First-principles data

- wurtzite GaN, N vacancy, total magnetic moment 0 μB for q = +3 and 1 μB for q = +2: DD-r2SCAN (remark: one charge is never the lowest (negative U); such barriers missed their lab check, and real ones can be far lower) Marcus electron-capture barrier, q = +3 1.20 eV, classical hole-capture energy barrier from the crossing of the configuration-coordinate curves, initial charge +2 0.01 eV, Marcus hole-capture barrier, q = +2 0.01 eV
- bixbyite In2O3 [Ia-3], vacancy of O next to interstitial H, net spin 1 μB at charge +2 and 0 μB at charge +1, in a metastable form at charge +2: DD-r2SCAN (remark: one charge is never the lowest (negative U); the pair isn't bound at some charges; one vibration describes it poorly; from an extrapolated curve; such barriers missed their lab check, and real ones can be far lower) Marcus electron-capture barrier, q = +2 0.03 eV